Calculated properties

## zirconium sulfide (ZrS2) (space group #164), 1T, tension along [0001], other stresses relaxed
r2SCAN+rVV10 results
gap between the layers (at 10% tensile strain): 3.540 Å
gap between the layers (at 12.5% tensile strain): 3.688 Å
gap between the layers (at 15% tensile strain): 3.836 Å

## tin sulfide (SnS2) (space group #164), 1T, tension along [2-1-10], other stresses relaxed
r2SCAN+rVV10 results
gap between the layers (at 12.5% tensile strain): 2.881 Å
gap between the layers (at 15% tensile strain): 2.842 Å